crystal	case	functional	total spin magnetic moment of the cell [μ_B]	largest on-site spin moment [μ_B]
Ca2MnBr6	neutral Br vacancy (V_Br) (next to 3 Ca) in a sheet, 27-atom simulation cell	r2SCAN	14	4.440